Computed values

Rb4SrZr8W52Bi8 [P4/mmm]; DFT (PBEsol); enthalpy of formation: 0.0 eV/atom
zinc tin nitride (ZnSnN2) [#115]; r²SCAN+rVV10; enthalpy of formation: -0.1 eV/atom
Zr2RbOTeSe [#123]; r²SCAN+rVV10; enthalpy of formation: -1.8 eV/atom
thallium fluorosilicate (Tl2SiF6) [#225]; DFT (r2SCAN); enthalpy of formation: -2.9 eV/atom
ZrTaRu2 [Fm-3m]; r²SCAN+rVV10; enthalpy of formation: -0.5 eV/atom
TiSr2GeO6 [#225]; hybrid DFT (HSE06); enthalpy of formation: -2.8 eV/atom
Ni2BeSi [P21]; DFT (r2SCAN); enthalpy of formation: -0.5 eV/atom
La12Ba [#147]; r²SCAN+rVV10; enthalpy of formation: 0.0 eV/atom